First-principles data

When a complex of Mo incorporated on the In sublattice and an O self-interstitial (Mo_In–Oᵢ) in bixbyite In₂O₃ (charge 0, C1 symmetry, local vibrational mode: the 3rd highest of 6, mostly of atoms other than the defect's O) is calculated with RPBE at r2SCAN's lattice (remark: its lab check passed, but had no case like this), the harmonic vibrational wavenumber is 671 cm⁻¹.
When a complex of B incorporated on the Ga sublattice and Mn incorporated on the Ga sublattice (BGa–MnGa) in wurtzite GaN [P6₃mc] (charge -1, C1 symmetry, local vibrational mode: the 2nd highest of 7) is calculated with RPBE at r2SCAN's lattice (remark: may lie within the host's longitudinal optical band), the harmonic vibrational wavenumber is 750 cm⁻¹.
When the band of the torsion of CH3 bonded to N (mixed with the skeletal bend at Hf bonded to three N and S; 2 modes per cell) at the reacting site after the step S-H* + Hf(NMe2)4 → S-Hf(NMe2)3* + HNMe2 on fully passivated Ge(100)-2×1 with one SH on each dimer atom along one side of the row and one H on each along the other (1.3 nm² cell) is calculated with r2SCAN+rVV10 (remark: the product may have lower forms), the ω_harm (intensity-weighted mean) is 310 cm⁻¹ and the harmonic frequency with H replaced by D is 271 cm⁻¹.
When the band of the symmetric Co-O stretch of O bonded to three Co and Mo (mixed with the Mo-O stretch of O bonded to three Co and Mo; one mode per cell) at the reacting site after the step MoOCl4 → MoOCl3* + Cl* on bare Co(0001) (0.8 nm² cell) is calculated with PBEsol (remark: such values missed their lab check in r2SCAN+rVV10; the product may have lower forms), the ω_harm is 374 cm⁻¹.
When the band of the Si-O stretch of O bonded to Hf and Si (mixed with the Hf-O stretch of O bonded to Hf and Si; one mode per cell) at the reacting site before the step O-HfCl3* + HCOOH → O-HfCl2(O2CH)* + HCl (earlier: HfCl4 binds at O-H and loses Cl as HCl) on Q³ α-cristobalite SiO₂(101) surface (4.9 SiOH nm⁻²) (1.6 nm² cell) is calculated with rev-vdW-DF2 (remark: such values missed their lab check in r2SCAN+rVV10), the ω_harm is 999 cm⁻¹.
We ran r²SCAN on a C interstitial defect (Cᵢ) in zinc blende GaAs (charge +1, C2v symmetry, local vibrational mode: the highest of 2, mainly a stretch of Ga-C) and found that its harmonic vibrational wavenumber is 759 cm⁻¹, its harmonic vibrational frequency (64-site supercell, single k-point) is 751 cm⁻¹ and its harmonic vibrational wavenumber after ¹²C → ¹³C isotopic substitution of the defect's C is 732 cm⁻¹.
When the band of the Mo-O stretch of O bonded to Mo and Ti (one mode per cell) at the reacting site before the step MoO2Cl* → MoO2* + Cl* (earlier: MoO2Cl2 dissociates at its bond to Cl) on anatase TiO₂(101), bare (1.2 nm² cell) is calculated with r2SCAN+rVV10 (remark: such values missed their lab check in r2SCAN+rVV10), the ω_harm is 883 cm⁻¹.
When the band of the symmetric Mo-Cl stretch of Cl bonded to Mo (mixed with the motion of the slab's own bonds; skeletal bend at Mo bonded to three Cl and two O; one mode per cell) at the reacting site after the step O-MoCl4* + H2O → O-MoCl3(OH)* + HCl (earlier: MoCl5 binds at O-H and loses Cl as HCl) on hydroxylated α-Al2O3(0001), with 15.3 bridging OH per nm² (1.4 nm² cell) is calculated with rev-vdW-DF2 (remark: such values missed their lab check in r2SCAN+rVV10; the product may have lower forms; less sure, as it couples to atoms that were held), the ω_harm is 346 cm⁻¹.
We ran PBEsol on the band of the bend of NH bonded to Hf and Si (one mode per cell) at the reacting site after the step N-H* + N-HfCl3* → (N)2HfCl2* + HCl (earlier: HfCl4 binds at N-H and loses Cl as HCl) on β-Si₃N₄(0001) with surface densities of 6.0 nm⁻² for NH₂ and 6.0 nm⁻² for NH (1.5 nm² cell) (remark: such values missed their lab check in r2SCAN+rVV10; another conformer than in r2SCAN+rVV10; the product may have lower forms) and found that its ω_harm is 1018 cm⁻¹.
We ran r2SCAN+rVV10 on the band of the Ge-H stretch of GeH bonded to three Si (one mode per cell) at the reacting site after the step H2O(g) → OH* + H* (at the two atoms of one dimer (bare Si and bare Ge)) on otherwise H-covered Si(001)-2×1 (2.4 nm² cell) (remark: the product may have lower forms) and found that its ω_harm is 2079 cm⁻¹, its anharmonic frequency (Morse estimate) is 1999 cm⁻¹ and its harmonic frequency with H replaced by D is 1480 cm⁻¹.
We ran rev-vdW-DF2 on the band of the symmetric Mo-F stretch of F bonded to Mo (one mode per cell) at the reacting site before the step O-MoF5* + H2O → O-MoF4(OH)* + HF (earlier: MoF6 binds at O-H and loses F as HF) on hydroxylated m-HfO₂(1̄11) surface (OH coverage: 2.3 nm⁻² terminal, 2.3 nm⁻² bridging) (1.3 nm² cell) (remark: such values missed their lab check in r2SCAN+rVV10; other bonds also changed, which the equation doesn't show) and found that its ω_harm is 672 cm⁻¹.
We ran HSE06 at r2SCAN's lattice on a H interstitial defect (Hᵢ) in zinc blende ZnTe (charge -1, C2v symmetry, local vibrational mode: the 3rd highest of 4, a bend or wag of H across its bonds to Zn and Zn) and found that its harmonic vibrational frequency (64-site supercell, single k-point) is 682 cm⁻¹.
When the band of the C-H stretch of CH bonded to two C (one mode per cell) at the reacting site after the step RuCp2 → Ru(C5H5)* + C5H5* on clean (111) surface of copper (0.9 nm² cell) is calculated with PBEsol (remark: such values missed their lab check in r2SCAN+rVV10; the product may have lower forms), the ω_harm is 3032 cm⁻¹.
We ran PBEsol on the band of the antisymmetric deformation of CH3 bonded to C (mixed with the umbrella of CH3 bonded to C; the lower in wavenumber of 2 such; one mode per cell) at the reacting site after the step ZnEt2 → ZnEt* + Et* on Ru(0001) surface with a (2×2) overlayer of O in hcp hollows at 0.25 ML coverage (1.0 nm² cell) (remark: such values missed their lab check in r2SCAN+rVV10; the product may have lower forms) and found that its ω_harm is 1265 cm⁻¹.
When a vacancy of As next to interstitial H in CuAu-I ordered InGaAs2 [P-4m2] (In and Ga in alternate (001) planes (the real alloy is mostly random), charge +2, C2v symmetry, local vibrational mode: the 3rd highest of 3, a bend or wag of H across its bonds to In and In) is calculated with r²SCAN (remark: the structure may be metastable in r2SCAN), the harmonic vibrational wavenumber is 558 cm⁻¹, the harmonic vibrational frequency (64-site supercell, single k-point) is 558 cm⁻¹ and the harmonic vibrational frequency of the deuterated defect (H → D) is 396 cm⁻¹.
We ran r2SCAN+rVV10 on a loss peak (mostly the bend of OH bonded to Al and In) in the infrared difference spectrum (after less before, reacting groups only, field normal to the surface, 20 cm-1 line width) of the step O-AlCl2* + H2O → O-AlCl(OH)* + HCl (earlier: AlCl3 monomer binds at O-H and loses Cl as HCl) on amorphous InGaZnO₄ slab bearing 6.9 OH per square nanometer of surface (1.2 nm² cell) (remark: such values missed their lab check in r2SCAN+rVV10; one small patch, and a learned potential made the glass; noisy force constants; the product may have lower forms) and found that its ω_harm is 1212 cm⁻¹.
We ran r²SCAN on a complex of Se incorporated on the S sublattice and a H interstitial defect (Se_S–Hᵢ) in 2H-MoS₂ [P6₃/mmc] (2H polytype, at the measured lattice, charge -1, Cs symmetry, local vibrational mode: the 2nd highest of 3, a bend or wag of H across its bond to S) and found that its harmonic vibrational wavenumber is 769 cm⁻¹, its harmonic vibrational frequency of the deuterated defect (H → D) is 552 cm⁻¹ and its harmonic frequency with ³⁴S substituted for ³²S at a site 1.44 Å from the defect's H is 769 cm⁻¹.
When a complex of Al incorporated on the Y sublattice and the O vacancy (AlY–VO) in cubic Y₂O₃ (charge -2, C1 symmetry, local vibrational mode: the 2nd highest of 2, mainly a stretch of O-Al) is calculated with r²SCAN (remark: its lab check passed, but had no case like this; may lie within the host's longitudinal optical band), the harmonic vibrational wavenumber is 636 cm⁻¹.
When the band of the rock of CH3 bonded to N (the 2nd highest in wavenumber of 3 such; one mode per cell) at the reacting site after the step SiMe3(NMe2) → SiMe3* + NMe2* on O/W(110) (2×1), 0.5 ML in threefold hollow sites (1.1 nm² cell) is calculated with r2SCAN+rVV10 (remark: such values missed their lab check in r2SCAN+rVV10; the product may have lower forms), the ω_harm is 1147 cm⁻¹ and the harmonic frequency with H replaced by D is 928 cm⁻¹.
When a complex of N incorporated on the O sublattice and a H interstitial defect (N_O–Hᵢ) in rhombohedral perovskite LaAlO₃ (charge 0, C1 symmetry, local vibrational mode: the highest of 2, mainly a stretch of N-H) is calculated with PBEsol at r2SCAN's lattice, the harmonic vibrational wavenumber is 3384 cm⁻¹.
When the band of the Ge-H stretch of GeH bonded to Ge and two Si (one mode per cell) at the reacting site after the step O-H* + SiMe3(NMe2) → O-SiMe3* + HNMe2 on Si0.5Ge0.5(100), with OH on each dimer's Si and H on its Ge, on alternate sides of the row (1.2 nm² cell) is calculated with r2SCAN+rVV10 (remark: one random arrangement of the alloy; the product may have lower forms), the ω_harm is 2067 cm⁻¹, the anharmonic frequency (Morse estimate) is 1989 cm⁻¹ and the harmonic frequency with H replaced by D is 1471 cm⁻¹.
When a complex of B incorporated on the Mg sublattice and F incorporated on the O sublattice (BMg–FO) in rock salt MgO (charge 0, Cs symmetry, local vibrational mode: the highest of 2) is calculated with HSE06 at r2SCAN's lattice (remark: its lab check passed, but had no case like this), the harmonic vibrational wavenumber is 999 cm⁻¹.
We ran rev-vdW-DF2 on the band of the C-H stretch of CH3 bonded to Mo and Si (the 3rd highest in wavenumber of 3 such; one mode per cell) at the reacting site before the step F* + SiMe3* → SiMe3F (earlier: SiMe3F dissociates at its bond to F) on bare Mo(110) (1.1 nm² cell) (remark: such values missed their lab check in r2SCAN+rVV10) and found that its ω_harm is 2526 cm⁻¹.
When a complex of Cl incorporated on the C sublattice and P incorporated on the Si sublattice (ClC–PSi) in 4H-SiC [P6₃mc] (4H polytype, charge +2, Cs symmetry, local vibrational mode: the highest of 3, mostly of atoms other than the defect's P, in a phonon gap) is calculated with PBEsol at r2SCAN's lattice (remark: its lab check passed, but had no case like this), the harmonic vibrational wavenumber is 692 cm⁻¹.